r2SCAN with spin–orbit coupling predicts that conduction-band electrons in AlGeS (R-3m) (remark: The undoped crystal's own electrons and holes change the coefficient by 10 μV/K or more up to 10¹⁸ per cm³ at 600 K and up to 10¹⁹ at 900 K, and the second set's often at heavier doping and lower temperature too. Those values hang on the gap, and on giving electrons and holes the same relaxation time. r2SCAN usually makes a gap too narrow. HSE06 gives these bands a gap of 0.78 eV) has a peak τ-scaled power factor σS²/τ at 600 K under the constraint abs(S) ≥ 100 μV K⁻¹ of 42 ×10¹⁰ W/(m K² s).
DFT-r2SCAN gives ilmenite cadmium metastannate (calculated at 300 K) a median MFP of heat-carrying phonons of 78 nm, a median vg of heat-carrying phonons of 2.8 km/s and a median heat-carrier lifetime of 22 ps.
DFT-r2SCAN gives Pt4Si (P4/nmm) an energy below which phonons contribute half of the electrical resistivity at 77 K of 11 meV.
r2SCAN+rVV10 predicts that Tl2(C2H2O4)(C2O4) (P2_1/c) has a volume of 12.3 Å3/atom.
HSE06 with spin–orbit coupling predicts that Au2SrP4 (Fddd) has a relaxation-time-normalized electrical conductivity of the undoped crystal parallel to the a axis at 300 K of 0.0014 ×10¹⁸ per Ω m s, a relaxation-time-normalized electrical conductivity of the undoped crystal parallel to the a axis at 600 K of 0.27 ×10¹⁸ per Ω m s, a relaxation-time-normalized electrical conductivity of the undoped crystal parallel to the a axis at 900 K of 2.0 ×10¹⁸ per Ω m s, an undoped electrical conductivity over relaxation time along the b axis at 300 K of 0.00078 ×10¹⁸ per Ω m s, an undoped electrical conductivity over relaxation time along the b axis at 600 K of 0.17 ×10¹⁸ per Ω m s and an undoped electrical conductivity over relaxation time along the b axis at 900 K of 1.3 ×10¹⁸ per Ω m s.
DFT-r2SCAN gives ordered Mg0.75Cd0.25O (Pmn2_1) a powder d_eff of 1.84 pm/V, a largest second-harmonic generation d coefficient for all-parallel polarisations of 4.20 pm/V and a Miller's delta of 0.156 pm/V.
DFT-r2SCAN gives BeCa2Si2O7 (P-42_1m) (calculated at 600 K) a κL of 2.3 W/(m K), a phonon thermal conductivity of the isotopically pure crystal of 2.3 W/(m K), a phonon thermal conductivity for a grain size of 100 nm of 2.1 W/(m K), a phonon thermal diffusivity Dph of 0.72 mm²/s, an isochoric volumetric heat capacity of 3.17 MJ/(m³ K) and a heat-capacity-weighted anharmonic phonon linewidth as a percentage of frequency of 5.5.
r2SCAN with spin–orbit coupling predicts that RuTaAs (F-43m) (remark: The undoped crystal's own electrons and holes change the coefficient by 10 μV/K or more up to 10¹⁹ per cm³ at 900 K, and the second set's often at heavier doping and lower temperature too. Those values hang on the gap, and on giving electrons and holes the same relaxation time. r2SCAN usually makes a gap too narrow. HSE06 gives these bands a gap of 1.32 eV) has a number density of carriers of each sign without doping at 600 K of 2.4e+16 cm⁻³ and a number density of carriers of each sign without doping at 900 K of 8.3e+17 cm⁻³.